Simulation summary

rutile-type ZrO2 (space group P42/mnm) was studied in SevenNet-l3i5 (machine-learned potential), where its ΔH_f equals -3.29 eV atom⁻¹. In experiments on ZrO2 (phase not stated), the formation enthalpy is -1096.7 kJ/mol.
Within GGA-PBE, Sn4Ge3 (space group C2/m) is found to have a ΔH_f of 0.19 eV atom⁻¹.
Within MACE-MPA-0 (machine-learned potential), AgAuRe2O8 (space group I-4) is found to have a ΔH_f of -1.29 eV atom⁻¹.
rock-salt silver chloride was studied in r²SCAN (remark: doubtful: it includes the strain energy of another functional's geometry), where its ΔH_f equals -0.61 eV atom⁻¹. As measured, it has a formation enthalpy of -127 kJ/mol (298.15 K).
Within MACE-MPA-0 (machine-learned potential), In3GaSbP3 (space group Amm2) is found to have a ΔH_f of -0.22 eV atom⁻¹.
Cs3Mg3Br5Cl4 (space group P-1) was studied in GGA-PBEsol, where its ΔH_f equals -1.90 eV atom⁻¹.
Within GGA-PBE, In2AlAs2Sb (space group Imm2) (remark: doubtful: it includes the strain energy of another functional's geometry) is found to have a ΔH_f of -0.23 eV atom⁻¹.
Within MACE-MPA-0 (machine-learned potential), WGeSi (space group I4mm) is found to have a ΔH_f of -0.13 eV atom⁻¹.
Ag2CuSn (space group Pmm2) was studied in PW91 (remark: doubtful: it includes the strain energy of another functional's geometry), where its ΔH_f equals 0.07 eV atom⁻¹.
cesium tin iodide (space group Pnma) was studied in PET-OMat-S (machine-learned potential), where its ΔH_f equals -1.09 eV atom⁻¹.
Within PET-OMAD-S (machine-learned potential), Zr3Ta2C5 (space group R-3m) is found to have a ΔH_f of -0.90 eV atom⁻¹.
HfTiSe2Te2 (space group P3m1) was studied in PBE+D3(BJ), where its ΔH_f equals -0.98 eV atom⁻¹.
Within PBEsol+D3(BJ), Na4Mg2Se3S (space group Fmm2) is found to have a ΔH_f of -1.12 eV atom⁻¹.
Within TPSS, ordered ZnSe0.5Te0.5 (space group P3m1) (remark: doubtful: it includes the strain energy of another functional's geometry) is found to have a ΔH_f of -0.52 eV atom⁻¹.
ordered Mo0.25W0.75S3 (space group P4) was studied in r2SCAN+D3(BJ), where its ΔH_f equals -0.47 eV atom⁻¹.
Within GGA-PBEsol, Hf2Ta3C5 (space group R-3m) is found to have a ΔH_f of -0.85 eV atom⁻¹.